formula	functional	remark	log10 k_fwd (s⁻¹) at 200 °C	log10 k_fwd (s⁻¹) at 300 °C	log10 k_fwd (s⁻¹) at 400 °C	log₁₀(k_−1/s⁻¹), reverse step, per site with θ = 1 for each reacting adsorbate, T = 300 °C
surface reaction CH2OH* → CHOH* + H* over θ-CuAl2(101) (Al/Cu termination)	harmonic transition-state theory on r²SCAN+rVV10//rev-vdW-DF2	the same calculation in rev-vdW-DF2 missed its lab check on barriers	0.2	2.4	3.9	6.0